First-principles data

Nb8CN7 [C2/m] / PET-OMAD-S (machine-learned potential) / bulk modulus 296 GPa